PBE0-D3(BJ) predicts that the gas-phase reaction NbCl4(NH2) → NbCl4 + NH2 has an initial-state Nb-N bond length for the ligand that is lost of 1.938 Å, a sum of Wiberg-Mayer bond orders to the leaving ligand of 1.17, a k_rel (relaxed force constant) of the bond undergoing dissociation of 376 N/m, an atoms-in-molecules (AIM) charge on the leaving ligand in the reactant of -0.38 e and an electronic dissociation energy to unrelaxed fragments of 369 kJ mol⁻¹.
PBE0-D3(BJ) gives the gas-phase reaction NbF4(NHMe) → NbF4 + NHMe an initial-state Nb-N bond length for the ligand that is lost of 1.931 Å, a sum of Wiberg-Mayer bond orders to the leaving ligand of 1.14, a k_rel (relaxed force constant) of the bond undergoing dissociation of 397 N/m, an atoms-in-molecules (AIM) charge on the leaving ligand in the reactant of -0.36 e and an electronic dissociation energy to unrelaxed fragments of 384 kJ mol⁻¹.
PBE0-D3(BJ) predicts that the gas-phase reaction NbCl4(NMe2) → NbCl4 + NMe2 has an initial-state Nb-N bond length for the ligand that is lost of 1.894 Å, a sum of Wiberg-Mayer bond orders to the leaving ligand of 1.25, a k_rel (relaxed force constant) of the bond undergoing dissociation of 414 N/m, an atoms-in-molecules (AIM) charge on the leaving ligand in the reactant of -0.23 e and an electronic dissociation energy to unrelaxed fragments of 377 kJ mol⁻¹.
PBE0-D3(BJ) gives the gas-phase reaction NbF5(NH3) → NbF5 + NH3 an initial-state Nb-N bond length for the ligand that is lost of 2.326 Å, a sum of Wiberg-Mayer bond orders to the leaving ligand of 0.35, a k_rel (relaxed force constant) of the bond undergoing dissociation of 113 N/m, an atoms-in-molecules (AIM) charge on the leaving ligand in the reactant of 0.14 e and an electronic dissociation energy to unrelaxed fragments of 153 kJ mol⁻¹.